First-principles data

DFT-r2SCAN gives Y5Si3H (#193) a mean Bader basin volume (Y) of 16.8 Å³, a mean Bader basin volume (Si) of 33.1 Å³ and a mean Bader basin volume (H) of 11.1 Å³.

DFT-r2SCAN predicts that SrPd2GeSi (#107) has a permittivity at 633 nm (ε1) of -6.8 and a permittivity at 633 nm (ε2) of 10.

DFT-r2SCAN predicts that Ti3TaNb4 (Immm) has a volume of 17.7 Å³/atom.

DFT-r2SCAN predicts that HfCoZn3 (#11) has a resistivity times mean free path along worst axis of 26.2 ×10⁻¹⁶ Ω m².

r2SCAN+rVV10 shifted to the HSE06 gap predicts that Pb6LaO7Br (#63) has a refractive index at 589 nm (along a) of 2.43, a refractive index at 589 nm (along b) of 2.44 and a refractive index at 589 nm (along c) of 2.51.

DFT-r2SCAN gives Ca6GaAl (I4/mmm) a permittivity at 633 nm (ε1) of -8.9 and a permittivity at 633 nm (ε2) of 5.6.

r2SCAN+rVV10 predicts that Tl3YNp2Te6 (#12) has a site moments (Np) of 3.84 μB.

r2SCAN+rVV10 gives CrSbTe4 (#12) a mean Bader charge (Cr) of 0.97 e, a mean Bader charge (Sb) of 0.55 e and a mean Bader charge (Te) of -0.38 e.